DFT results

bilayer of GaSe-type GaInS2 (S-In-Ga-S from the bottom) on SnS2 in AbC AbbA stacking, sites lettered from the bottom, anions in capitals, strained to a common lattice by HSE06 on r2SCAN+rVV10 geometries (remark: not checked against measurements) -> calculated E_gap 2.07 eV
monoclinic (P21/c) ZrO2 with C on 1.56% of the anion sites and compensating vacancies on 1.56% of the O sites, stress-free, Zr32CO62 cell by r2SCAN meta-GGA (remark: not checked against measurements) -> calculated E_gap (counting any defect levels) 2.77 eV
6-layer WSe2 film with stacking AbA BcB AbA CaC AbA BcB, lettered from the bottom, sites lettered from the bottom, anions in capitals by rev-vdW-DF2 (remark: not checked against measurements) -> calculated E_gap 1.03 eV
Be/Zr co-doped rocksalt AlN with 4.17% Be and 4.17% Zr on the cation sites, stress-free, one quasi-random Al44Be2Zr2N48 cell by DFT-LDA (remark: the same calculation in HSE06 missed its lab check) -> calculated E_gap (counting any defect levels) 2.68 eV
Ca/Sn co-doped rocksalt GaN with 12.5% Ca and 12.5% Sn on the cation sites, stress-free, one quasi-random Ga36Ca6Sn6N48 cell by HSE06 on r2SCAN+rVV10 geometries (remark: this method missed its lab check) -> calculated E_gap (counting any defect levels) 2.18 eV
Ag-doped tetragonal (P42/nmc) HfO2 with Ag on 6.25% of cation sites and compensating vacancies on 4.69% of O sites, stress-free, one quasi-random Hf30Ag2O61 cell by HSE06 hybrid DFT (remark: not checked against measurements; the tetragonal cell is distorted, and is tetragonal only on average) -> calculated E_gap (counting any defect levels) 4.34 eV
In-doped wurtzite GaN with In on 8.33% of cation sites, (0001) film at +3% biaxial strain, one quasi-random Ga44In4N48 cell, uniform polarization reversal through the layered hexagonal structure by HSE06 on r2SCAN+rVV10 geometries -> calculated E_gap (at the transition state) 2.61 eV
parallel-stacked bilayer WSi2N4 (AbBcBbA BcCaCcB), at +4% biaxial strain, sites lettered from the bottom, anions in capitals by DFT-LDA (remark: not checked against measurements) -> calculated E_gap 0.90 eV
polar orthorhombic (Pca21) ZrO2, (011) film at +2% biaxial strain, uniform polarization reversal through the tetragonal structure by HSE06 on r2SCAN+rVV10 geometries -> calculated E_gap (at the transition state) 5.85 eV
TiO2 (anatase, 16 f.u.) with Lu on 1 of the Ti sites and 1 H in interstitial positions, lowest arrangement found, stress-free, space group Pm by HSE06 on r2SCAN+rVV10 geometries (remark: not checked against measurements; 4f levels left out) -> calculated E_gap 3.73 eV
polar orthorhombic (Pca21) ZrO2 with S on 1.56% of the anion sites, stress-free, Zr32O63S cell by r2SCAN+rVV10 (remark: not checked against measurements) -> calculated E_gap (counting any defect levels) 3.57 eV
polar Pca2₁ phase of HfO2 with 6.25 cat.% Lu and compensating vacancies on 1.56% of O sites, clamped to the polar phase's (111) plane at -2% biaxial strain, in its own lowest orientation, one quasi-random Hf30Lu2O63 cell by DFT (PBEsol) (remark: not checked against measurements) -> calculated E_gap (counting any defect levels) 3.35 eV